Relaxed structures from a DFT study of the reaction Ru(acac)3* → Ru(acac)2* + acac* on Ru(10-15) precovered with 5.9 NH per nm²

They can include metastable forms and reference structures, such as a clean host or a free molecule. Learned potentials proposed many of the starting structures, and made any amorphous part.

A slab (H10N10Ru100), relaxed in rev-vdW-DF2 with the first 50 atoms held:
120
Lattice="14.2115 0 0 -6.4626 11.9131 0 0 0 27.5" pbc="T T F"
Ru 7.378 0.919 6
Ru 6.086 3.301 6
Ru 4.793 5.684 6
Ru 3.501 8.067 6
Ru 2.208 10.449 6
Ru 0.273 0.148 6.134
Ru -1.02 2.53 6.134
Ru -2.312 4.913 6.134
Ru -3.605 7.296 6.134
Ru -4.897 9.678 6.134
Ru 4.793 1.058 6.803
Ru 3.501 3.441 6.803
Ru 2.208 5.824 6.803
Ru 0.916 8.206 6.803
Ru -0.377 10.589 6.803
Ru 11.899 0.287 6.937
Ru 10.607 2.67 6.937
Ru 9.314 5.053 6.937
Ru 8.022 7.435 6.937
Ru 6.729 9.818 6.937
Ru 2.208 1.198 7.607
Ru 0.916 3.581 7.607
Ru -0.377 5.963 7.607
Ru -1.669 8.346 7.607
Ru -2.962 10.729 7.607
Ru 9.314 0.427 7.741
Ru 8.022 2.81 7.741
Ru 6.729 5.192 7.741
Ru 5.437 7.575 7.741
Ru 4.144 9.957 7.741
Ru -0.377 1.338 8.41
Ru -1.669 3.72 8.41
Ru -2.962 6.103 8.41
Ru -4.254 8.485 8.41
Ru -5.547 10.868 8.41
Ru 6.729 0.567 8.544
Ru 5.437 2.949 8.544
Ru 4.144 5.332 8.544
Ru 2.852 7.714 8.544
Ru 1.559 10.097 8.544
Ru 11.25 1.477 9.214
Ru 9.957 3.86 9.214
Ru 8.665 6.242 9.214
Ru 7.372 8.625 9.214
Ru 6.08 11.008 9.214
Ru 4.144 0.706 9.348
Ru 2.852 3.089 9.348
Ru 1.559 5.471 9.348
Ru 0.267 7.854 9.348
Ru -1.026 10.237 9.348
Ru 8.696 1.63 10.026
Ru 6.084 6.378 10.016
Ru 4.804 8.776 10.037
Ru 3.501 11.149 10.007
Ru 1.567 0.866 10.12
Ru 0.264 3.223 10.115
Ru 7.361 4.014 10.061
Ru -1.022 5.601 10.111
Ru -2.316 7.998 10.134
Ru -3.599 10.365 10.126
Ru 6.068 1.748 10.763
Ru 4.771 4.137 10.765
Ru 3.51 6.516 10.78
Ru 2.208 8.909 10.806
Ru 0.919 11.273 10.789
Ru 10.592 5.749 10.914
Ru 9.33 8.142 10.94
Ru 7.993 10.505 10.931
Ru 13.199 0.99 10.952
Ru 11.88 3.356 10.957
Ru 3.462 1.854 11.629
Ru 2.141 4.237 11.595
Ru 0.9 6.601 11.573
Ru -0.411 9.036 11.633
Ru -1.74 11.396 11.618
Ru 10.573 1.153 11.785
Ru 9.313 3.518 11.754
Ru 8.062 5.871 11.825
Ru 6.707 8.325 11.829
Ru 5.44 10.628 11.846
Ru 0.912 2.054 12.339
Ru -0.379 4.386 12.338
Ru -4.286 11.611 12.325
Ru -1.579 6.763 12.397
Ru -2.914 9.248 12.374
Ru 7.933 1.284 12.493
Ru 5.342 5.932 12.613
Ru 4.028 8.301 12.553
Ru 6.679 3.582 12.696
Ru 2.733 10.756 12.671
Ru 12.664 2.264 13.104
Ru 11.323 4.622 13.093
Ru 7.499 11.746 13.111
Ru 5.452 1.345 13.223
Ru 4.079 3.767 13.2
Ru 2.812 6.171 13.232
N 6.97 6.887 13.173
Ru 10.065 6.933 13.21
Ru 8.702 9.424 13.206
Ru 0.265 10.978 13.245
N 4.386 11.699 13.214
N 9.315 5.013 13.412
Ru 1.572 8.53 13.382
N 6.697 9.833 13.438
N -0.466 8.076 13.516
N 7.105 2.171 14.09
N 5.65 4.622 14.112
H 7.285 7.035 14.142
N -3.86 8.713 14.065
H 4.713 11.844 14.179
H 8.802 4.748 14.263
H -0.981 8.553 14.275
H 6.184 9.526 14.275
N 3.192 7.796 14.353
N 1.725 10.319 14.412
H -3.477 8.955 14.986
H 7.403 2.314 15.062
H 5.936 4.78 15.086
H 3.489 7.993 15.314
H 2.033 10.465 15.38
